DFT (PBEsol) gives a (100) slab of BaCuPS4 (I-4, #82) (film 16.9 angstroms in thickness) a surface energy of 0.18 J/m^2.
DFT (r2SCAN) gives a (110) slab of Ti4RuPd (P4/mmm, #123) (film 8.6 angstroms in thickness) a surface energy of 2.18 J/m^2.
DFT (PBEsol) gives the (101) surface of Pd5AgZn4 (P4/mmm) (11.4 Å film) a surface energy of 1.77 J/m^2.
r2SCAN+rVV10 gives a (110) slab of Hf4Mn (I4/m, #87) (film 10.9 angstroms in thickness) a surface energy of 1.98 J/m^2.
r2SCAN+rVV10 gives a (101) slab of CaY2Zn2 (P4/mbm, #127) (film 11.8 angstroms in thickness) (remark: doubtful: it includes the strain energy of another functional's geometry) a surface energy of 1.12 J/m^2.
DFT-LDA predicts that a (0001) slab of Co3Sn4 (R-3m, #166) (film 8.8 angstroms in thickness) (remark: doubtful: it includes the strain energy of another functional's geometry) has a surface energy of 0.86 J/m^2.
MACE-MPA-0 (machine-learned potential) gives the (100) surface of Mg2Cd3S3Se2 (Imm2) (6.2 Å film) a surface energy of 0.41 J/m^2.
HSE12s predicts that a (100) slab of Ti2Si (I4/mcm, #140) (film 12.2 angstroms in thickness) (remark: doubtful: it includes the strain energy of another functional's geometry) has a surface energy of 3.02 J/m^2.
HSEsol predicts that a (001) slab of MnP-type nickel monosilicide (Pnma, #62) (film 5.5 angstroms in thickness) (remark: doubtful: it includes the strain energy of another functional's geometry) has a surface energy of 2.12 J/m^2.
BEEF-vdW predicts that the (100) surface of Sr2As (I4/mmm) (7.1 Å film) (remark: doubtful: it includes the strain energy of another functional's geometry) has a surface energy of 0.49 J/m^2.
vdW-DF3-opt1 predicts that the (110) surface of MoRu2Al (P4/mmm) (4.2 Å film) (remark: doubtful: it includes the strain energy of another functional's geometry) has a surface energy of 2.66 J/m^2.
DFT (PBEsol) gives the (11-20) surface of Ca2SnTe3 (P-3m1) (4.5 Å film) a surface energy of 0.41 J/m^2.
PET-MAD-S 1.6 (machine-learned potential) predicts that a (11-20) slab of Y4C2Te (R-3m, #166) (film 9.2 angstroms in thickness) has a surface energy of 1.17 J/m^2.
DFT-LDA predicts that a (11-20) slab of BaRhCu2 (R3m, #160) (film 4.3 angstroms in thickness) (remark: doubtful: it includes the strain energy of another functional's geometry) has a surface energy of 1.38 J/m^2.
optPBE-vdW gives a (001) slab of FeAs4 (C2/m, #12) (film 9.3 angstroms in thickness) a surface energy of 1.17 J/m^2.
DFT (PBEsol) gives the (010) surface of Ba2YS3 (C2/m) (12.6 Å film) a surface energy of 0.96 J/m^2.
r2SCAN+SOC predicts that a (100) slab of Sc2Ga3AlN6 (C2/m, #12) (film 9.1 angstroms in thickness) has a surface energy of 2.21 J/m^2.
HSEsol predicts that a (101) slab of tetragonal calcium dichloride (film 13.9 angstroms in thickness) (remark: doubtful: it includes the strain energy of another functional's geometry) has a surface energy of 0.33 J/m^2.
hybrid DFT (HSE06) gives a (11-20) slab of RbKZn2P2 (P-3m1, #164) (film 10.1 angstroms in thickness) a surface energy of 0.48 J/m^2.
DFT-LDA predicts that a (010) slab of Sr3MgIn (Cmcm, #63) (film 11.0 angstroms in thickness) (remark: doubtful: it includes the strain energy of another functional's geometry) has a surface energy of 0.36 J/m^2.
DFT (PBEsol) predicts that the (100) surface of YZnGa3 (I4mm) (10.4 Å film) has a surface energy of 0.88 J/m^2.
DFT (r2SCAN) gives a (100) slab of LaTiIr2Ga (I-4m2, #119) (film 8.1 angstroms in thickness) a surface energy of 1.55 J/m^2.
hybrid DFT (HSE06) predicts that a (010) slab of OI-hafnium dioxide (film 10.0 angstroms in thickness) has a surface energy of 1.94 J/m^2.
WC predicts that the (11-20) surface of VFe4AlSi2 (R-3m) (3.9 Å film) (remark: doubtful: it includes the strain energy of another functional's geometry) has a surface energy of 2.68 J/m^2.
DFT (r2SCAN) gives a (100) slab of Ni2AuGa (Pmma, #51) (film 8.9 angstroms in thickness) a surface energy of 1.67 J/m^2.
PET-OMat-S (machine-learned potential) predicts that a (101) slab of Pd3Al (I4/mcm, #140) (film 4.4 angstroms in thickness) has a surface energy of 1.32 J/m^2.
BEEF-vdW gives a (100) slab of VFePt2 (Pmmn, #59) (film 8.6 angstroms in thickness) (remark: doubtful: it includes the strain energy of another functional's geometry) a surface energy of 1.89 J/m^2.
DFT (r2SCAN) predicts that the (100) surface of HfWO4 (Cmmm) (6.8 Å film) has a surface energy of 0.82 J/m^2.
r2SCAN+SOC gives a (100) slab of Ti2Pt2In (P4/mbm, #127) (film 11.0 angstroms in thickness) a surface energy of 2.04 J/m^2.
MACE-MPA-0 (machine-learned potential) predicts that a (100) slab of Cu2In2Sb (C2/m, #12) (film 8.6 angstroms in thickness) has a surface energy of 0.35 J/m^2.
HSE12s gives a (11-20) slab of Hf2ZrN2 (R3m, #160) (film 9.6 angstroms in thickness) (remark: doubtful: it includes the strain energy of another functional's geometry) a surface energy of 2.37 J/m^2.
rev-vdW-DF2 predicts that a (110) slab of Mg2Rh3In (P4/mmm, #123) (film 8.9 angstroms in thickness) (remark: doubtful: it includes the strain energy of another functional's geometry) has a surface energy of 1.67 J/m^2.